Computed values

Te6O11Br2 in Cmcm, neutral O interstitial, 38-atom cell, from the pure elements by r2SCAN+D3(BJ) (remark: doubtful: it includes the strain energy of another functional's geometry) -> energy of formation 2.14 eV
Sn2S3Te in R-3m, As substituting for S, 1 in 12 by DFT-r2SCAN (remark: doubtful: it includes the strain energy of another functional's geometry) -> ΔE$_{sub}$ 1.78 eV